[DFT-r2SCAN] VNi2Zn (space group P4/mmm), (110) surface, 7.2 Å film: calculated band gap Eg = 0.00 eV
[DFT-HSE06] AgS2 (space group Cc), As substituting for S (site 4 of 4), 1 in 24 (remark: doubtful: it includes the strain energy of another functional's geometry): ΔE_sub = 1.38 eV
[DFT-PBEsol] D019 WIr3 (space group P63/mmc), (0001) surface, 6.6 Å film: work function Φ = 5.49 eV
[optB86b-vdW] Heusler Co2MnSi, W dopant on a Mn site (W(Mn)), 1 in 8 (remark: doubtful: it includes the strain energy of another functional's geometry): ΔE_sub = 1.50 eV
[DFT-r2SCAN] orthorhombic Sc6SeTe (space group Amm2): aggregate shear-wave velocity VS = 3.029 km/s, Debye temperature ΘD from the average sound velocity = 355.2 K
[vdW-DF2] monoclinic Al6Fe5 (space group C2/m), Ni dopant on a Fe site (Ni(Fe)) (8-fold site), 1 in 15: ΔE_sub = -0.78 eV
[DFT (LDA)] Nb4Sn3 (space group I4/mmm), (101) surface, 10.6 Å film (remark: doubtful: it includes the strain energy of another functional's geometry): surface formation energy = 2.03 J m⁻²
[HISS] monoclinic Au2Cu3Sn (space group C2): density of states N(E) averaged over approximately EF ± 0.4 eV = 0.211 states/eV per atom
[r2SCAN+SOC] rhombohedral AlGa4N2P3 (space group R3m), Si dopant on a Ga site (Si(Ga)) (site 3 of 4), 1 in 12: density of states N(E) averaged over approximately EF ± 0.4 eV = 0.116 states/eV per atom
[AK13] monoclinic MgS3Te4Zn6 (space group Cm), I dopant on a Te site (I(Te)) (site 3 of 4), 1 in 12: calculated largest energy gap near the Fermi level = 2.198 eV, calculated HOMO-LUMO energy gap ΔEHL = 0.000 eV
[OFR2] Ag2Al (space group C2/m), (100) surface, 19.8 Å film: work function Φ = 4.26 eV
[r2SCAN+SOC] tetragonal Ga2LaPdZn (space group I-4m2): density of states N(E) averaged over approximately EF ± 0.2 eV = 0.617 states/eV per atom
[DFT-r2SCAN] Cd8S5SeTe2 (space group Pmm2): calculated band gap Eg = 0.95 eV
[r2SCAN+SOC] LaRhPdSi2 (space group I-4m2), neutral Rh-on-Si antisite, 25-atom cell: density of states N(E) averaged over approximately EF ± 0.4 eV = 0.633 states/eV per atom
[HSE12] monoclinic CaLa2Ru (space group C2/m), (100) slab, 12.6 Å film: density of states N(E) averaged over approximately EF ± 0.2 eV = 0.437 states/eV per atom
[SCAN] tetragonal PdSi2Ti2 (space group P4/mbm), neutral vacancy on the Pd sublattice (V(Pd)), 30-atom cell, from the pure elements (remark: doubtful: it includes the strain energy of another functional's geometry): defect formation enthalpy ΔHf = 3.38 eV